Calculated properties

Crystal	Symmetry	Functional	Result
BaMgCoGa2	P4/mmm	r2SCAN	DOS within ~0.4 eV of EF 0.498 states/eV per atom; Hill shear modulus 44.03 GPa; E_VRH 107.0 GPa; elastic stiffness constant C11 164.8 GPa; elastic stiffness constant C12 16.34 GPa; elastic stiffness constant C13 14.01 GPa
NaBC	P6_3/mmc	PBEsol	formation energy 0.0 eV per atom